First-principles data

crystal, space group, case, method, remark, result
Cs3TlGa2O6, C2/m, -, LDA, -, electron effective mass 0.28 m0
Si6C5Ge, #6, "B-on-C substitution (site 3 of 5), 1 out of 10", SG4, doubtful: it includes the strain energy of another functional's geometry, substitution energy 0.3 eV